| crystal | space group | functional | result |
|---|---|---|---|
| Tc2GdP2 | No. 139 | r²SCAN | volume per atom 16.4 Å^3/atom |
| Au2Sr | No. 74 | r²SCAN | bulk resistivity times mean free path along the axis where the product is largest 28.0 ×10⁻¹⁶ Ω m² |